According to PBEsol, the band of the O-H stretch of OH bonded to Ru and Si (one mode per cell) at the reacting site before the step O-Ru(C5H5)* + H2O + H2O → O-Ru(OH)* + CpH + H2O (earlier: RuCp2 binds at O-H and loses Cp as CpH) on α-cristobalite SiO2(101) surface with 4.9 single silanol groups per nm² (simulation cell of 1.6 nm²) (remark: not checked against measurements) has an infrared intensity (per cell, field normal to the surface) of 7.6 km/mol.

According to r²SCAN+rVV10, the band of the N-H stretch of hydrogen-bonded NH bonded to two Si (one mode per cell) at the reacting site before the step O-H* + SiMe3(NMe2) → O-SiMe3* + HNMe2 on β-Si3N4(0001) with 6.0 OH and 6.0 NH per nm² (1.5 nm² cell) (remark: not checked against measurements) has an infrared intensity (per cell, field normal to the surface) of 10 km/mol.

At the PBEsol level, the band of the scissor of CH2 bonded to two C (mixed with the antisymmetric deformation of CH3 bonded to C; one mode per cell) at the reacting site after the step O-H* + Si(nPr)Cl3 → O-Si(nPr)Cl2* + HCl on hydroxyl-terminated monoclinic HfO2(-111) with 2.3 terminal and 2.3 bridged OH per nm² (simulation cell of 1.3 nm²) (remark: not checked against measurements; the product may have lower forms; rough, from few k-points) shows an infrared intensity (per cell, summed over both in-plane directions) of 0.2 km/mol.

At the rev-vdW-DF2 level, the band of the bend of SiH bonded to two Si and Sn (mixed with the bend of SiH bonded to three Si; the higher in wavenumber of 2 such; one mode per cell) at the reacting site before the step H* + H* → H2(g) (at neighbouring atoms of two dimers in one row (Si-H and Sn-H)) on H/Si(001)-(2×1) (simulation cell of 2.4 nm²) (remark: not checked against measurements) shows an infrared intensity (per cell, field normal to the surface) of 0.0 km/mol.

According to rev-vdW-DF2, the band of the antisymmetric Si-Cl stretch of Cl bonded to Si (3 modes per cell) at the reacting site before the step O-H* + O-Si(SiCl3)Cl2* → (O)2Si(SiCl3)Cl* + HCl (earlier: Si2Cl6 binds at O-H and loses Cl as HCl; SiCl3 = trichlorosilyl) on amorphous InGaZnO4 with a surface OH density of 6.9 nm⁻² (simulation cell of 1.2 nm²) (remark: not checked against measurements; one small patch, and a learned potential made the glass) has an infrared intensity (per cell, field normal to the surface) of 100 km/mol.

According to PBEsol, the band of the symmetric C-H stretch of CH3 bonded to Si (one mode per cell) at the reacting site after the step SiHMe3 → SiMe3* + H* on clean (110) surface of molybdenum (simulation cell of 1.1 nm²) (remark: not checked against measurements; the product may have lower forms) has an infrared intensity (per cell, field normal to the surface) of 7.0 km/mol.

At the PBEsol level, the band of the skeletal bend at C bonded to three C and Pt (mixed with the skeletal bend at CH bonded to two C, Ir and Pt; Ir-C stretch of CH2 bonded to C and Ir; the 2nd highest in wavenumber of 3 such; one mode per cell) at the reacting site after the step Pt(MeCp)Me3 → C9H15Pt* + H* (Pt(MeCp)Me3 dissociates at a C-H bond of the ring's methyl) on clean (111) surface of iridium (simulation cell of 1.0 nm²) (remark: not checked against measurements; the product may have lower forms) shows an infrared intensity (per cell, field normal to the surface) of 6.8 km/mol.

At the rev-vdW-DF2 level, the band of the symmetric C-H stretch of CH3 bonded to N (2 modes per cell) at the reacting site after the step SiMe3(NMe2) → SiMe3* + NMe2* on clean (111) surface of silver (simulation cell of 1.2 nm²) (remark: not checked against measurements; the product may have lower forms) shows an infrared intensity (per cell, field normal to the surface) of 46 km/mol.